DFT results

1. trigonal TaTi2HfN4 (P3m1, trigonal), +5.4% shear strain between [0001] and [1-100]: DFT (PBE) mean distance to the nearest neighbour 2.129 Å, shortest distance from Hf to its first shell of neighbours 2.183 Å, longest distance from Hf to its first shell of neighbours 2.287 Å
2. Hf2ZrMoC4 (C2/m), +3% shear strain between [100] and [010]: DFT (PBE) mean distance to the nearest neighbour 2.244 Å, shortest distance from Hf to its first shell of neighbours 2.273 Å, longest distance from Hf to its first shell of neighbours 2.344 Å